First-principles data

We ran harmonic transition-state theory on r²SCAN+rVV10//rev-vdW-DF2 on the step Al(acac)_ad → Al_ad + acac_ad on the Ru(10-11) slab (acac: acetylacetonate) (remark: the same calculation in rev-vdW-DF2 missed its lab check on barriers; the barrier may be too low, as DFT didn't follow the whole path) and found that its log10 kf(200 °C) in s⁻¹ is -1.9, its log10 kf(300 °C) in s⁻¹ is 0.8, its log10 kf(400 °C) in s⁻¹ is 2.7 and its log10 of the backward rate constant in site⁻¹ s⁻¹ at 300 °C and unit coverages is 1.1.

We ran harmonic transition-state theory on optB88-vdW//rev-vdW-DF2 on the reaction CH3Cl* → CH3* + Cl* on Mo(110) (remark: the same calculation in rev-vdW-DF2 missed its lab check on barriers) and found that its log10 kf(200 °C) in s⁻¹ is 11.4, its log10 kf(300 °C) in s⁻¹ is 11.8, its log10 kf(400 °C) in s⁻¹ is 12.1, its log10 of the backward rate constant in site⁻¹ s⁻¹ at 300 °C and unit coverages is -9.2 and its log10 of the reaction probability per gas-surface collision at 300 °C is 0.0.

We ran harmonic transition-state theory on RPBE//rev-vdW-DF2 on the reaction HCHO* → HCO* + H* on Rh(211) and found that its log10 kf(200 °C) in s⁻¹ is 11.5, its log10 kf(300 °C) in s⁻¹ is 11.8, its log10 kf(400 °C) in s⁻¹ is 12.0, its log10 of the backward rate constant in site⁻¹ s⁻¹ at 300 °C and unit coverages is 10.5 and its log10 of the reaction probability per gas-surface collision at 300 °C is 0.0.

We ran harmonic transition-state theory on rev-vdW-DF2 on the surface reaction cyclo[CH(SiH2)CHCHCHCH](ads) → cyclo[CH(SiH)CHCHCHCH](ads) + H(ads) on tetragonal MoSi2(112) (Si termination) (remark: this method missed its lab check on barriers; the surface itself rearranges; the saddle has no imaginary mode on a rigid slab) and found that its log10 kf(200 °C) in s⁻¹ is 7.9, its log10 kf(300 °C) in s⁻¹ is 8.9, its log10 kf(400 °C) in s⁻¹ is 9.6 and its log10 of the backward rate constant in site⁻¹ s⁻¹ at 300 °C and unit coverages is 7.6.

When the CH3CH(CH3)N + O → CH3C(CH3)N + OH reaction with all species adsorbed on Cu(111) is calculated with harmonic transition-state theory on RPBE//rev-vdW-DF2, the log₁₀(k1/s⁻¹), forward step, per site with θ = 1 for each adsorbed reactant, T = 200 °C is 4.7, the log₁₀(k1/s⁻¹), forward step, per site with θ = 1 for each adsorbed reactant, T = 300 °C is 6.2, the log₁₀(k1/s⁻¹), forward step, per site with θ = 1 for each adsorbed reactant, T = 400 °C is 7.3 and the log10 of the backward rate constant in site⁻¹ s⁻¹ at 300 °C and unit coverages is -1.3.

When the reaction cyclo[C(CCH)CCHCHCH]* + O* → cyclo[C(CCH)CCCHCH]* + OH* on Ir(211) is calculated with harmonic transition-state theory on optB88-vdW//rev-vdW-DF2 (remark: the same calculation in rev-vdW-DF2 missed its lab check on barriers; the barrier may be too low, as DFT didn't follow the whole path), the log₁₀(k1/s⁻¹), forward step, per site with θ = 1 for each adsorbed reactant, T = 200 °C is -7.0, the log₁₀(k1/s⁻¹), forward step, per site with θ = 1 for each adsorbed reactant, T = 300 °C is -3.6, the log₁₀(k1/s⁻¹), forward step, per site with θ = 1 for each adsorbed reactant, T = 400 °C is -1.1 and the log10 of the backward rate constant in site⁻¹ s⁻¹ at 300 °C and unit coverages is 0.5.